Simulation summary

HgMg₂F₆ [Pnma] by r²SCAN → ρ 5.55 g/cm3, formation energy ΔEcp relative to the most competing phases 19 meV per atom, cohesive energy Ec 4.09 eV per atom